Task: estimate the r2SCAN meta-GGA result for MgAu2CoC [P4/mmm, No. 123].
Answer: bulk modulus 133 GPa

Task: estimate the PET-MAD-S 1.6+D3(BJ) (machine-learned potential) result for α-nitrogen [Pa-3, No. 205] (+2.25% shear deformation between [001] and [110]).
Answer: energy relative to the unstrained cell -0.889 meV/atom and shear stress 0.001 GPa

Task: estimate the PET-OMat-S (machine-learned potential) result for Fe2CoPt3Ni2 [R3m].
Answer: energy of formation -0.02 eV per atom

Q: What does DFT (PBEsol) give for PtAuS2 [P2/m, No. 10]?
A: The volume is 19.1 Å³ per atom.

Task: estimate the r2SCAN meta-GGA result for PbGe2SSe2 [Imm2, No. 44].
Answer: energy of formation -0.29 eV per atom

Task: estimate the HSE06 hybrid DFT result for cubic zinc telluride.
Answer: calculated band gap 2.28 eV
Measurements on it find a band gap of 2.25 eV (cubic, 300 K).

Task: estimate the r2SCAN meta-GGA result for Rb4PtAs2 [R-3m].
Answer: density of states within about 0.2 eV of the Fermi level 0.979 states/eV per atom

Q: What does Hartree-Fock give for Na2CdBr4 [Cmmm, No. 65] (-2.25% [001] uniaxial strain, lateral dimensions fixed)?
A: The onset of strong absorption (10 per μm) is 11.51 eV, the reflectance at 589 nm is 4.103 %, the refractive index at 589 nm is 1.508, the extinction coefficient at 589 nm is 0.000, the refractive index at 193 nm is 1.576 and the extinction coefficient at 193 nm is 0.000.

Task: estimate the DFT (PBEsol) result for Ti5Pt4Al [P4/mmm] (remark: without LO-TO splitting).
Answer: top optical phonon 325 cm⁻¹

Q: What does DFT (PBEsol) give for antiperovskite Y3TlC [Pm-3m, No. 221]?
A: The shear modulus (Hill average) is 68.79 GPa, the Young's modulus (Hill average) is 162.3 GPa, the elastic constant C11 is 186.2 GPa, the elastic constant C12 is 33.70 GPa, the elastic constant C44 is 64.23 GPa and the Poisson's ratio (Hill average) is 0.180.

Q: What does r2SCAN+D3(BJ) give for Al6Te7Se [Pm, No. 6]?
A: The lattice constant a is 7.010 Å, the lattice constant b is 3.955 Å, the lattice constant c is 13.56 Å, the density is 5.074 g/cm³, the mean distance to the nearest neighbour is 2.663 Å and the β of the conventional cell is 99.27 °.

Q: What does rev-vdW-DF2 give for ScBN2 [Aem2]?
A: The energy of formation is -1.35 eV per atom.